Q: What does DFT-r2SCAN give for B2 PdCu [Pm-3m]?
A: The G-modulus is 50 GPa and the Young's modulus (Y) is 137 GPa.

Task: estimate the DFT-r2SCAN result for Cu3Zr3Te8 [#166].
Answer: G-modulus 15 GPa and Young's modulus (Y) 40 GPa

Task: estimate the r2SCAN+rVV10 result for ScIn2Te4 [R-3m].
Answer: G-modulus 8 GPa and Young's modulus (Y) 23 GPa

Task: estimate the DFT-r2SCAN result for Nb3Co2Si [Fd-3m] (no spin).
Answer: G-modulus 68.7 GPa and Young's modulus (Y) 186 GPa

Q: What does DFT-r2SCAN give for Ca4NiO6 [#167]?
A: The G-modulus is 72 GPa and the Young's modulus (Y) is 181 GPa.

Task: estimate the DFT-r2SCAN result for EuGd2S4 [I-42d].
Answer: G-modulus 40 GPa and Young's modulus (Y) 101 GPa

Task: estimate the r2SCAN+U result for Ba2Mn2O5 [#63].
Answer: G-modulus 62 GPa and Young's modulus (Y) 153 GPa

Q: What does DFT-r2SCAN give for InTi3N2 [#194]?
A: The G-modulus is 119 GPa and the Young's modulus (Y) is 292 GPa.

Task: estimate the DFT-r2SCAN result for Pd5SnTe2 [Pbam].
Answer: G-modulus 9 GPa and Young's modulus (Y) 26 GPa

Task: estimate the DFT-r2SCAN result for LaPtAl4 [Cmcm].
Answer: G-modulus 59 GPa and Young's modulus (Y) 145 GPa

Task: estimate the DFT-r2SCAN result for NiAs-type scandium monotelluride.
Answer: G-modulus 37 GPa and Young's modulus (Y) 95 GPa

Q: What does DFT-r2SCAN give for TaMn3Ni12 [#229]?
A: The G-modulus is 100 GPa and the Young's modulus (Y) is 257 GPa.

Q: What does DFT-r2SCAN give for Zr6N [#148]?
A: The G-modulus is 49 GPa and the Young's modulus (Y) is 129 GPa.

Q: What does DFT-r2SCAN give for Ba4Ag3In [Pmm2]?
A: The G-modulus is 10 GPa and the Young's modulus (Y) is 25 GPa.

Task: estimate the r2SCAN+rVV10 result for Ti2AsTe2 [#166].
Answer: G-modulus 28 GPa and Young's modulus (Y) 69 GPa

Task: estimate the DFT-r2SCAN result for zircon gadolinium orthovanadate.
Answer: G-modulus 49 GPa and Young's modulus (Y) 130 GPa